When monoclinic AgKCsP [P21/m, No. 11] is calculated with r2SCAN+rVV10, the hole effective mass at 5° from the a axis is 2.6 mₑ, the hole effective mass along [010] is 3.1 mₑ and the mh* (5° from c*) is 10 mₑ.
We ran r2SCAN+U on trigonal RhNiNaCl6 [P-31c, No. 163] and found that its m* of holes parallel to the (001) plane is 5.2 mₑ and its hole eff. mass (c direction) is 4.4 mₑ.